## substitutional W on a Ti site at the C54 TiSi2(001)/Si-terminated 3C-SiC(111) coincidence interface, most stable site, one solute atom per 0.59 nm², matched at 3:7 surface cells, rotated by 10.7°, SiC strained by 1.6% and 1%, with a the shortest axis and c the longest
DFT (r2SCAN) results
remark: an idealized interface, with no sites tried inside the SiC
closest W-Si separation at the solute atom: 2.49 Å
closest W-Ti separation at the solute atom: 2.91 Å
net Bader charge of the W solute: 0.02 e
V_Vor(W solute): 14.0 Å^3